α-quartz SiO2 [P3221] by rigid-ion Morse (force field) => structural energy difference relative to the P3121 form 0.00 meV per atom
germanium disulfide [P6<sub>3</sub>/mmc, hexagonal] by HSE06+D3(BJ) (remark: doubtful: it includes the strain energy of another functional's geometry) => structural energy difference relative to the P3121 form 433.4 meV per atom